DFT results

We ran r²SCAN on r²SCAN+rVV10 geometries on a Cl atom (bonded to Ti; Cl-Ti 2.19 Å) of intact adsorbed TiCl4 on monoclinic HfO₂(001) after fluorination, with 7.6 F atoms/nm² in bridge sites (adsorbed at an areal density of 0.95/nm²) (remark: one of several forms of this termination; the surface is metastable, as it has a lower form) and found that its ground-state Bader charge of Cl is -0.48 e, its final-state partial charge on Cl from Bader analysis, including the charge of the core hole is 0.12 e and its Bader electron gain ΔN of the adsorbate in response to core ionization (overestimates the transferred charge) is 0.22.
When an O atom (bonded to 1 In and 2 Ga at 1.84 to 2.11 Å) (the higher in coupling of 2 such) in amorphous In-Ga oxide (In:Ga = 1:2) (defect-free, quenched sample 7) is calculated with HSE06 on r²SCAN geometries (remark: such values missed their lab check; a learned potential made the glass), the nuclear quadrupole coupling constant C_Q of ¹⁷O is 4.25 MHz.